## trigonal BaMnP2Se8 in P-3
MACE-MPA-0 (machine-learned potential) results
volume: 25 Å³/atom

## tetragonal Sc3ZrPd12 in P4/mmm, neutral missing Sc atom (v_Sc) (site 2 of 2), 32-site supercell, all Δμ = 0 relative to the elemental phases
r2SCAN+SOC results
remark: doubtful: it includes the strain energy of another functional's geometry
formation energy: 5.0 eV

## rhombohedral ZrSHBr in R3m, atomically thin sheet, 2-layer stack
r2SCAN+D3(BJ) results
cleavage energy: 0.5 J/m2

## monoclinic LaAlTe2 in Pm, substitutional Bi impurity at the Te site (Bi_Te) (next to 1 Al), 1 of 12 replaced
r2SCAN+D4+SOC results
substitution energy: 1.9 eV

## orthorhombic TiRhSi in Pnma, (100) surface, slab thickness = 9.3 Å
DFT (PBEsol) results
work function: 3.5 eV

## hexagonal NiWP2 in P63/mmc, (10-10) surface, slab thickness = 8.6 Å
HSE06 hybrid DFT results
remark: doubtful: it includes the strain energy of another functional's geometry
surface energy: 2.0 J/m2

## orthorhombic Ca3Ga2Ge2 in Immm, neutral missing Ge atom (v_Ge), 35-site supercell, all Δμ = 0 relative to the elemental phases
DFT-LDA results
remark: doubtful: it includes the strain energy of another functional's geometry
formation energy: 2.4 eV

## tetragonal Sc2Pd2Pb in P4/mbm, substitutional Al impurity at the Pb site (Al_Pb), 1 of 6 replaced
HSE12s results
density of states within about 0.4 eV of the Fermi level: 0.450 states/eV per atom

## tetragonal SnGe2 in I41/amd, (001) surface, H-terminated 9.0 Å slab
r2SCAN meta-GGA results
ionization potential: 4.7 eV

## hexagonal Zr5Sb3Se in P63/mcm, neutral missing Sb atom (v_Sb), 36-atom supercell
OFR2 results
density of states within about 0.4 eV of the Fermi level: 0.623 states/eV per atom

## triclinic Hg2Zn4STe5 in P1, substitutional Al impurity at the Zn site (Al_Zn) (site 4 of 4), 1 of 12 replaced
DFT-LDA results
remark: doubtful: it includes the strain energy of another functional's geometry
substitution energy: 0.4 eV

## monoclinic Ti4CO5 in C2/m, (100) surface, slab thickness = 6.1 Å
DFT-LDA results
remark: doubtful
density of states within about 0.2 eV of the Fermi level: 0.440 states/eV per atom

## monoclinic NbTi2Mo2S10 in Cm, atomically thin sheet, 2-layer stack
HSE03 results
density of states within about 0.2 eV of the Fermi level: 0.365 states/eV per atom

## Hf4InC2Sb in P-6m2
PET-OMat-S (machine-learned potential) results
shear modulus (Hill average): 74.26 GPa
Young's modulus (Hill average): 187.6 GPa
elastic constant C11: 227.8 GPa
elastic constant C12: 76.56 GPa
elastic constant C13: 89.12 GPa
elastic constant C33: 221.7 GPa

## orthorhombic Fr4RbBr5 in Immm, (010) surface, slab thickness = 14.5 Å
r2SCAN+SOC results
remark: doubtful: it includes the strain energy of another functional's geometry
surface energy: 0.1 J/m2

## InSiTeS2, atomically thin sheet
HSE06 hybrid DFT results
remark: doubtful: the cell and its end members may not have kept one structure
energy of mixing from InSiTe3 and InSiS3 as such sheets: 12.29 meV/atom